Computed values

paraguanajuatite (Bi2Se3) | DFT-r2SCAN | total magnetic moment per atom: 0.00 μB/atom
Cr2O12V3 (Pbcn) | DFT-r2SCAN | total magnetic moment per atom: 0.18 μB/atom
Ag2BInS4 (I-4) | DFT-HSE06 | total magnetic moment per atom: 0.00 μB/atom
La7Ir5 (C2/m) | r2SCAN+rVV10 | total magnetic moment per atom: 0.00 μB/atom
GaPtZn2 (Fm-3m) | DFT-r2SCAN | total magnetic moment per atom: 0.00 μB/atom
Pb3Zr5 (P6_3/mcm) | DFT-r2SCAN | total magnetic moment per atom: 0.00 μB/atom
AsFeS (P2_1/c) | r2SCAN+rVV10 | total magnetic moment per atom: 0.00 μB/atom
In6S2Se3 (R-3m) | r2SCAN+rVV10 | total magnetic moment per atom: 0.00 μB/atom